Calculated properties

ordered In0.5Al0.5S (P3m1), gap: HSE06, wavelength: 589, thickness: 500; r²SCAN with spin-orbit coupling, by independent particles and with the shift to HSE06's gap (remark: rough); absorption coefficient at 589 nm with SOC: 7.07 per μm